Calculated properties

[a mean-field microkinetic model on rev-vdW-DF2 (worse than guessing on published processes)] Mo deposition on an Mo(110) substrate by thermal ALD with sequential exposures to MoO2Br2 and then HCOOH, doses: 10 Pa for 2 s then 100 Pa for 10 s, with 5 s purges (remark: this model missed its lab check; saturation is unsure, as dense layers rebuild the surface; no growth of Mo, with solid C favoured; that may be false, as this functional puts deposition too far uphill; the cycles swing, perhaps falsely, and their mean is taken): net Mo atom uptake per ALD cycle at 100 °C = 0.13 atoms/nm²
[a mean-field microkinetic model on RPBE//rev-vdW-DF2 (worse than guessing on published processes)] thermal ALD of MoSi2 on Si-terminated hexagonal MoSi2(10-11) from MoCl5, then SiCl4, then H2, doses: 10 Pa for 2 s then 100 Pa for 10 s then 100 Pa for 10 s, with 5 s purges (remark: this model missed its lab check; some by-products' volatility is assumed; saturation is unsure, as dense layers rebuild the surface; etching; that may be false, as this functional puts deposition too far uphill): net Mo atom uptake per ALD cycle at 300 °C = -0.19 atoms/nm², net Si atom uptake per ALD cycle at 300 °C = -0.39 atoms/nm²
[a mean-field microkinetic model on RPBE//rev-vdW-DF2 (worse than guessing on published processes)] thermal ALD recipe for Mo5Si3 on silicon-terminated Mo5Si3(110) with Mo(N(CH3)2)4 dosed before Si3H8, doses: 10 Pa for 2 s then 100 Pa for 10 s, with 5 s purges (remark: this model missed its lab check; growth from the precursor alone may be false; the model has no sink for the precursor's carbon, so any that stays limits growth; saturation is unsure, as dense layers rebuild the surface; no growth of Mo5Si3; that may be false, as this functional puts deposition too far uphill): net Mo atom uptake per ALD cycle at 100 °C = 0.00 atoms/nm², net Si atom uptake per ALD cycle at 100 °C = 0.00 atoms/nm², net Mo atom uptake per ALD cycle at 200 °C = 0.00 atoms/nm², net Si atom uptake per ALD cycle at 200 °C = 0.00 atoms/nm², net Mo atom uptake per ALD cycle at 300 °C = 0.00 atoms/nm², net Si atom uptake per ALD cycle at 300 °C = 0.00 atoms/nm²